First-principles data

gas-phase reaction RhCp(CO)(OH2) → RhCp(OH2) + CO; a collision-limit estimate on CCSD(T)//PBE0-D3(BJ) (remark: not checked against measurements); log10 of an upper bound on the high-pressure rate constant in s⁻¹ (200 °C) -4.2; log10 of an upper bound on the high-pressure rate constant in s⁻¹ (300 °C) -0.2; log10 of an upper bound on the high-pressure rate constant in s⁻¹ (400 °C) 2.6
the gas-phase reaction Sn(iBu)4 → Sn(iBu)3 + iBu; a collision-limit estimate on PBE0-D3(BJ) (remark: not checked against measurements); log10 of an upper bound on the high-pressure rate constant in s⁻¹ (200 °C) -8.7; log10 of an upper bound on the high-pressure rate constant in s⁻¹ (300 °C) -3.5; log10 of an upper bound on the high-pressure rate constant in s⁻¹ (400 °C) 0.2
gas-phase reaction LaCp2(NiPr2) → LaCp2 + NiPr2; a collision-limit estimate on CCSD(T)//PBE0-D3(BJ) (remark: not checked against measurements; a large T1 diagnostic); log10 of an upper bound on the high-pressure rate constant in s⁻¹ (200 °C) -19.9; log10 of an upper bound on the high-pressure rate constant in s⁻¹ (300 °C) -13.0; log10 of an upper bound on the high-pressure rate constant in s⁻¹ (400 °C) -8.1
gas-phase reaction Cu(mmp) → Cu + mmp, mmp: 1-methoxy-2-methyl-2-propoxo; a collision-limit estimate on ωB97M-V//PBE0-D3(BJ) (remark: not checked against measurements); log10 of an upper bound on the high-pressure rate constant in s⁻¹ (200 °C) -14.1; log10 of an upper bound on the high-pressure rate constant in s⁻¹ (300 °C) -8.8; log10 of an upper bound on the high-pressure rate constant in s⁻¹ (400 °C) -5.0
gas-phase reaction Ru(CO)4(PEt3) → Ru(CO)4 + PEt3; a collision-limit estimate on PBE0-D3(BJ) (remark: not checked against measurements); log10 of an upper bound on the high-pressure rate constant in s⁻¹ (200 °C) -3.2; log10 of an upper bound on the high-pressure rate constant in s⁻¹ (300 °C) 0.9; log10 of an upper bound on the high-pressure rate constant in s⁻¹ (400 °C) 3.7
gas-phase reaction Fe(CO)4(SMe2) → Fe(CO)4 + Me2S; a collision-limit estimate on CCSD(T)//PBE0-D3(BJ) (remark: not checked against measurements; a ground state's spin is unsure; a large T1 diagnostic); log10 of an upper bound on the high-pressure rate constant in s⁻¹ (200 °C) 2.8; log10 of an upper bound on the high-pressure rate constant in s⁻¹ (300 °C) 5.8; log10 of an upper bound on the high-pressure rate constant in s⁻¹ (400 °C) 7.9
gas-phase reaction SnH2Et2 → SnH2Et + Et; a collision-limit estimate on CCSD(T)//PBE0-D3(BJ) (remark: not checked against measurements); log10 of an upper bound on the high-pressure rate constant in s⁻¹ (200 °C) -10.1; log10 of an upper bound on the high-pressure rate constant in s⁻¹ (300 °C) -4.9; log10 of an upper bound on the high-pressure rate constant in s⁻¹ (400 °C) -1.2
gas-phase reaction V(NtBu)(OMe)3 → V(NtBu)(OMe)2 + OMe; a collision-limit estimate on ωB97M(2)//PBE0-D3(BJ) (remark: not checked against measurements); log10 of an upper bound on the high-pressure rate constant in s⁻¹ (200 °C) -22.5; log10 of an upper bound on the high-pressure rate constant in s⁻¹ (300 °C) -15.2; log10 of an upper bound on the high-pressure rate constant in s⁻¹ (400 °C) -10.1
gas-phase reaction TaF4(OEt) → TaF4 + OEt; a collision-limit estimate on ωB97M-V//PBE0-D3(BJ) (remark: not checked against measurements); log10 of an upper bound on the high-pressure rate constant in s⁻¹ (200 °C) -28.7; log10 of an upper bound on the high-pressure rate constant in s⁻¹ (300 °C) -20.3; log10 of an upper bound on the high-pressure rate constant in s⁻¹ (400 °C) -14.3
gas-phase reaction Ge(tBu)Cl3 → GeCl3 + tBu; a collision-limit estimate on r2SCAN-D4//PBE0-D3(BJ) (remark: not checked against measurements); log10 of an upper bound on the high-pressure rate constant in s⁻¹ (200 °C) -9.0; log10 of an upper bound on the high-pressure rate constant in s⁻¹ (300 °C) -3.8; log10 of an upper bound on the high-pressure rate constant in s⁻¹ (400 °C) -0.2
the gas-phase reaction [InMe2F]2 → 2 InMe2F; a collision-limit estimate on ωB97M(2)//PBE0-D3(BJ) (remark: not checked against measurements); log10 of an upper bound on the high-pressure rate constant in s⁻¹ (200 °C) -2.6; log10 of an upper bound on the high-pressure rate constant in s⁻¹ (300 °C) 1.1; log10 of an upper bound on the high-pressure rate constant in s⁻¹ (400 °C) 3.7
gas-phase reaction TeH(iPr) → TeH + iPr; a collision-limit estimate on ωB97M(2)//PBE0-D3(BJ) (remark: not checked against measurements; spin-orbit coupling is treated only roughly); log10 of an upper bound on the high-pressure rate constant in s⁻¹ (200 °C) -5.5; log10 of an upper bound on the high-pressure rate constant in s⁻¹ (300 °C) -1.4; log10 of an upper bound on the high-pressure rate constant in s⁻¹ (400 °C) 1.4